Computed values

Fe2Co2NiPd (P3m1, trigonal), 1/1 superlattice by PW91 -> DOS within ~0.4 eV of EF 1.216 states/eV per atom, spin polarization around the Fermi energy -54.80 %, highest spin magnetic moment among all atomic sites 2.641 μ_B
PtSeTe, sheet, two monolayers stacked with a 180° twist, tellurium above selenium by PBE+D3(BJ) -> length of lattice vector a 3.846 Å, mean nearest-neighbour distance 2.596 Å, out-of-plane distance between the outermost atoms 9.162 Å, vertical separation of the two layer centers 6.431 Å
ZrSSe, sheet, bilayer, one layer rotated by 180°, S directly above S by LDA -> calculated energy gap 0.46 eV
ordered SrZr0.5Ti0.5O3 (Pmm2, orthorhombic) by r²SCAN -> atomic volume 13.3 Å3/atom
SiSe2 (Ibam, orthorhombic) by r²SCAN -> conduction-band effective mass 0.56 m0
paraelectric SbSI (Pnma) by r2SCAN+D3(BJ) -> calculated energy gap 1.90 eV [observed: optical gap 1.95 eV (paraelectric, 300 K, optical absorption edge)]
CoNiCu2 (P2/c, monoclinic), 2/2 superlattice by PBE -> mean nearest-neighbour (NN) distance of cobalt for a coordination number of 12 2.509 Å, mean nearest-neighbour (NN) distance of nickel for a coordination number of 12 2.512 Å
TaVNb2As2P2 (Pmm2, orthorhombic), 1/1 superlattice by PET-OMAD-S (machine-learned potential) -> GH 93.73 GPa, isotropic Young's modulus in the Voigt–Reuss–Hill (VRH) scheme 237.9 GPa
CuAgGa2O4 (P3m1, trigonal), 2/2 superlattice by LDA -> formation energy from the elements -1.26 eV per atom
Zr2Mo (Fmmm) by PBE -> formation energy from the elements 0.07 eV per atom
Ni4Si3Ge (Pm) by GFN1-xTB (tight binding) (remark: doubtful: it relaxed to a cell whose proportions differ from the given one's by over 8%) -> GH 24.76 GPa, isotropic Young's modulus in the Voigt–Reuss–Hill (VRH) scheme 68.10 GPa
SnPtS4 (C2/m) by rev-vdW-DF2 -> theoretical density 5.802 g/cm³, mean nearest-neighbour distance 2.437 Å, length of lattice vector a 12.69 Å, cell parameter along the b axis 3.630 Å, unit-cell parameter c 6.282 Å, lattice angle β of the conventional cell 119.0 degrees
ordered In0.5Ga0.5Se, sheet, 180°-twisted bilayer with Se in the hollow position by r2SCAN+D3(BJ) (remark: doubtful) -> ionization energy 5.55 eV
TiSnSe4 (P2221, orthorhombic), 2/2 superlattice by PBE -> calculated energy gap 0.74 eV
Mn3Cu3Sn2 (P-6m2, hexagonal), 1/1 superlattice by MACE-MPA-0 (machine-learned potential) -> GH 37.00 GPa, isotropic Young's modulus in the Voigt–Reuss–Hill (VRH) scheme 94.96 GPa, highest Gamma-point phonon wavenumber of the calculated cell 178.2 cm⁻¹
Ga4Sb3As (Cm) by SCAN (remark: doubtful: it includes the strain energy of another functional's geometry) -> formation energy from the elements -0.16 eV per atom
In2AlAs2Sb (Imm2, orthorhombic) by PET-OMat-S (machine-learned potential) -> GH 25.76 GPa, isotropic Young's modulus in the Voigt–Reuss–Hill (VRH) scheme 65.67 GPa, highest Gamma-point phonon wavenumber of the calculated cell 316.4 cm⁻¹
WSe2, sheet, 180°-twisted bilayer with Se in the hollow position by rev-vdW-DF2 -> length of lattice vector a 3.302 Å, mean nearest-neighbour distance 2.543 Å, out-of-plane distance between the outermost atoms 10.07 Å, vertical separation of the two layer centers 6.703 Å
GeZnO2 (P4mm, tetragonal) by rev-vdW-DF2 -> formation energy from the elements -1.14 eV per atom
TaNbC2 (Pmm2) by PBE -> calculated energy gap 0.00 eV
GeC, sheet, two layers, parallel, C over C by LDA (VWN) -> calculated energy gap 1.36 eV
TaS2, sheet, bilayer, one layer rotated by 180°, S directly above S by PBE+D3(BJ) -> length of lattice vector a 3.307 Å, mean nearest-neighbour distance 2.469 Å, out-of-plane distance between the outermost atoms 9.623 Å, vertical separation of the two layer centers 6.485 Å
PtSe2, sheet, two layers, turned 180°, Se over a deeper Se by r2SCAN+rVV10 -> adhesion energy between the two layers 0.320 J m-2
WS2, sheet, two layers, turned 180°, S over S by LDA -> calculated energy gap 1.59 eV